DFT results

| Crystal | Symmetry | Case | Theory | Remark | Result |
|---|---|---|---|---|---|
| LaTi2Zn | P4/mmm | on the lattice of LaSc2Zn | PBEsol | - | product of resistivity and electron mean free path along the c direction 20.33 10⁻¹⁶ Ω m² |
| Rb2KTeH | #123 | uniaxial strain ε = +1% along [100] | r2SCAN | without LO-TO splitting | highest phonon wavenumber at q = 0 (without LO–TO splitting) 704 cm⁻¹ |
| BeCu2Br4 | #121 | - | GFN1-xTB (tight binding) | - | softest optical mode frequency at q = 0 (negative if unstable) 54.59 cm⁻¹ |
| GaAlAsBi | #26 | - | TPSS | doubtful: it includes the strain energy of another functional's geometry | enthalpy of formation -0.09 eV/atom |